We ran LAK ΔSCF on r2SCAN geometries on an O atom (neighbours Ga at 1.85 Å (which has 3 O), Ga at 1.87 Å (5 O), Zn at 1.90 Å (4 O); 2.91 Å from the defect) at interstitial H (charge -1; as H on metal; nearest metals Ga at 1.5 Å, In at 3.0 Å, Ga at 3.2 Å, Ga at 3.4 Å and Ga at 3.5 Å) in low-density amorphous structure of InGaZnO4 at 4.75 grams per cubic centimetre (remark: not checked against measurements; a learned potential made the glass; usually not the lowest form at this charge; without the cell's charged background, about 0.2 eV higher per unit of positive charge) and found that its O 1s binding energy relative to the average for oxygen in the defect-free film is -0.40 eV.